Calculated properties

Si, Hf interstitial, charge 0, spin 1, about C3v symmetry, nucleus: Si with 4 Si at 2.32 to 2.49 Å and 1 Hf at 2.47 Å, 2.47 Å from the atom with the most spin; PBEsol on HSE06 geometries (remark: the ground state is unsure; sensitive to the k-mesh; the isotropic part lacks core polarization); isotropic ²⁹Si hyperfine coupling a 3.02 MHz; axial ²⁹Si hyperfine coupling b (A∥ = a + 2b) 0.02 MHz
HfSiO4 (I4_1/amd), P on the Si site, charge -2, spin 1/2, about C1 symmetry, nucleus: O with 1 P at 1.80 Å and 2 Hf at 2.03 to 2.08 Å, 1.8 Å from the atom with the most spin; r²SCAN on HSE06 geometries (remark: this charge is never the stable one; in a test radical the isotropic part was over 25% off the all-electron value); isotropic ¹⁷O hyperfine coupling a -124 MHz; axial ¹⁷O hyperfine coupling b (A∥ = a + 2b) -19.0 MHz
threefold-coordinated As with a dangling bond, bonded to one As, one Ga and one In, near the interface of Al2O3 on the As-terminated In0.5Ga0.5As(001) surface, 1.4 Å into the In0.5Ga0.5As from interface 2, the lower As-terminated (001) face of In0.5Ga0.5As against Al2O3, total charge 0, reaction: As-H → bare As + H in a nearby bond; RPBE (remark: one path at one site in one model; the bonds that change differ from those named; the reactants have a lower arrangement; not checked against measurements); forward barrier 0.44 eV; reaction energy (final less initial state) -0.78 eV
amorphous In-Ga-Zn oxide (In:Ga:Zn = 5:1:6), In atom (with a share of the trapped electrons; neighbours O at 2.11, 2.13, 2.16 and 2.65 Å; nearest metal In at 2.78 Å; 4.52 Å from the defect) at interstitial H (charge -1; as a hydroxyl; nearest metals Zn at 2.4 Å, In at 2.6 Å, In at 2.8 Å, In at 2.9 Å and In at 3.1 Å); HSE06 ΔSCF on r²SCAN geometries (remark: not checked against measurements; a learned potential made the glass; metals trap two of the electrons, and in HSE06 such forms are almost never as stable as charge +1; includes a lasting rearrangement of the glass; without the cell's charged background, about 0.2 eV higher per unit of positive charge); core-level In 3d binding-energy shift (relative to its element's mean in the defect-free film) -0.22 eV
2H-WSe2, K interstitial; r²SCAN+rVV10; Bader charge of the K atom (defect charge +1) 0.73 e
Te-doped antipolar orthorhombic Pbca Hf0.5Zr0.5O2 with 12.5% of the cation sites occupied by Te, fully relaxed Hf14Zr14Te4O64 supercell, one special quasi-random structure; GGA-PBEsol (remark: not checked against measurements); shortest edge of the pseudocubic cell 5.046 Å; middle edge of the pseudocubic cell 5.094 Å; longest edge of the pseudocubic cell 5.267 Å
amorphous Si3N4 surface with 4.3 NH2 nm⁻² and 4.3 NH nm⁻², reaction Mo(CO)6 → MoC6O6(NH2)* (in which the surface's Si-N bond parts, with what it took from the surface in brackets) at a full inhibitor layer of butylamine (bound by BuNH2 → C4H11N*; 1.7 per nm²), less one molecule per cell,, cell footprint 1.16 nm²; r²SCAN+rVV10 (remark: one patch of a glass that a learned potential made; the slab has a lower form); reacting O-Si distance at the transition state 2.15 Å; reacting C-N distance at the transition state 1.47 Å; reacting Si-N distance at the transition state 2.02 Å
Al-terminated L12 Al3Sc(100) with 8.2 O atoms per nm², deposited at random and annealed, averaged over 2 configurations, surface cell area 134 Å²; r²SCAN; mean Al-O bond length between added atoms and the substrate 1.85 Å; mean Sc-O bond length between added atoms and the substrate 2.29 Å
the aqueous cleavage of the Si-O bond of Si(OSiH3)2(NH2)-OSiH3 (a cluster model of silicon oxynitride) by H3PO4, 3 further explicit waters, etchant at 1 mol/L, associative path; r²SCAN-D4/SMD//B3LYP-D4 (remark: this method missed its lab check; probably overstates the barrier, as another protonated group would leave first); Gibbs energy barrier at 25 °C (largest rise from the reactants or any minimum reached first) 52.1 kJ/mol; log10 of the Eyring rate per bond in s⁻¹ (25 °C, 1 mol/L of etchant) 3.7
the reaction NiCl2* + SiCl3* → NiCl* + SiCl4* on Ni/Si-terminated NiSi(111); rev-vdW-DF2 (remark: this method missed its lab check; a lower minimum lies just before the saddle; further bonds break past the saddle; the top lies below the separated reactants or products); activation barrier from the separately adsorbed reactants 0.40 eV
(10-14) twin boundary in WC-type WC; r²SCAN (remark: not checked against measurements); grain boundary energy 3.278 J/m²; excess volume per area 0.12 Å
elementary step *SiH3F → *SiH3 + *F on the Si/Ti-terminated (131) facet of TiSi2 (C54 structure, a < b < c); r²SCAN+rVV10//rev-vdW-DF2 (remark: not checked against measurements); reaction energy (each species adsorbed separately) -1.08 eV
gaseous C2F4, name: tetrafluoroethylene; PBE0-D3(BJ)//ωB97X-D3(BJ) (remark: not checked against measurements; the ion is at best metastable); anion vertical detachment energy 1.83 eV
the gas-phase protolysis Al(CH3)3 + HN(CH3)2 → Al(N(CH3)2)(CH3)2 + CH4; ωB97X-D3(BJ); activation entropy at 298 K and 1 bar (from separated reactants, singlet path) -174.0 J/(mol K); zero-point contribution to the activation enthalpy (from separated reactants, singlet path) -4.4 kJ/mol
gas-phase oxidative addition Ru(cymene) + SiH4 → RuH(cymene)(SiH3), cymene: p-cymene; ωB97M-V//ωB97X-D3(BJ) (ωB97X-V for some structures) (remark: this method missed its lab check on transition metals' reaction enthalpies); reaction enthalpy at 298 K -229.0 kJ/mol; Gibbs energy of reaction at 100 °C and 1 bar -166.5 kJ/mol; Gibbs energy of reaction at 200 °C and 1 bar -149.4 kJ/mol; Gibbs energy of reaction at 300 °C and 1 bar -132.5 kJ/mol; Gibbs energy of reaction at 400 °C and 1 bar -115.8 kJ/mol
orthorhombic CuSe, r2SCAN-relaxed structure, a < b < c; r²SCAN + Boltzmann transport with a constant relaxation time (remark: this method missed its lab check on Hall coefficients for a constant mean free path; a component's sign depends on the scattering that is assumed; so anisotropic that a polycrystal's value can lie far from the mean); ordinary weak-field Hall coefficient at 295 K (negative if electron-like) (field along a) -0.473 ×10⁻¹⁰ m³/C; ordinary weak-field Hall coefficient at 295 K (negative if electron-like) (field along b) 6.61 ×10⁻¹⁰ m³/C; ordinary weak-field Hall coefficient at 295 K (negative if electron-like) (field along c) 7.91 ×10⁻¹⁰ m³/C; ordinary weak-field Hall coefficient at 295 K (negative if electron-like) (averaged over directions) 4.68 ×10⁻¹⁰ m³/C
polar orthorhombic ZrO2, N on the O site, 4a site with 3 Zr and 1 O neighbours averaging 2.23 Å, best-case growth for this defect, Δμ_N = -1.03 eV and Δμ_O = -4.11 eV referenced to the elemental phases; r²SCAN with HSE06 band edges (remark: not checked against measurements); formation energy with Fermi level in mid gap 1.66 eV
TaF5 on Si0.5Ge0.5(100)-(2×1):H, one H on every dimer atom, not dissociated, surface concentration 0.82E14 cm-2; r²SCAN+rVV10 (remark: one random arrangement of the alloy); deformation energy of the surface 0.09 eV; deformation energy of the adsorbate 0.25 eV; interaction energy of the deformed adsorbate and surface -0.97 eV; nonlocal dispersion term of the adsorption energy -0.29 eV; zero-point energy change on adsorption 0.01 eV; highest harmonic wavenumber of the adsorbate 700 cm-1
MoO2Cl2_ads + H_ads → MoO2Cl_ads + HCl_ads on Mo2N(001) (β phase, Mo/N-terminated); RPBE//rev-vdW-DF2 (remark: probably too high; only an estimate, as no saddle converged); activation barrier from the separately adsorbed reactants 2.24 eV
zircon-type ZrSiO4, diffusion of O-site Cl via O vacancies, path: the lowest for long-range travel, charge +3; r²SCAN (remark: not checked against measurements); migration barrier 3.36 eV; migration volume (positive if pressure raises the barrier) 3.4 Å³; slope of the migration barrier with tensile biaxial strain in the (001) plane -17 meV/%; slope of the migration barrier with tensile strain under uniaxial stress along [100] (minimum over orientations) -147 meV/%; slope of the migration barrier with tensile strain under uniaxial stress along [100] (maximum over orientations) 131 meV/%
electron-induced breakup of a free P(CF3) molecule into atomic phosphorus, the CF3⁺ cation and 2 outgoing electrons; PBE0-D3(BJ)//ωB97X-D3(BJ) (remark: not checked against measurements); thermochemical threshold energy at 0 K 11.69 eV
Ge-O bond breaking by acid hydrolysis (H3O⁺, aqueous) in the GeCl(OH)2-OGeH3 cluster model of GeO2, 3 additional explicit waters, etchant concentration 1 mol/L, associative mechanism, alternative to the lowest-energy path located; ωB97M-V/SMD//B3LYP-D4 (remark: this method missed its lab check); Gibbs energy barrier at 25 °C (largest rise from the reactants or any minimum reached first) 57.8 kJ/mol
the gas-phase reaction Fe(acac)3 + HF → FeF(acac)2 + Hacac, acac: acetylacetonato; ωB97M(2)//PBE0-D3(BJ) (remark: not checked against measurements; a ground state's spin is unsure); reaction enthalpy at 298 K 14.5 kJ/mol
decomposition of surface-bound CH3CH2I to surface-bound CH3CHI and hydrogen adatom on Ru(0001); r²SCAN+rVV10//rev-vdW-DF2 (remark: the same calculation in rev-vdW-DF2 missed its lab check; only an estimate, as no saddle converged; further bonds break past the saddle; the top lies below the separated reactants or products); activation barrier from the adsorbed reactant 0.10 eV; energy of the transition state relative to the gas-phase reactant -1.54 eV